DFT results

When Bi₄S₂SeTe₃ in Imm2 is calculated with PBEsol, the density of states within about 0.2 eV of the Fermi level is 0.425 states/eV per atom.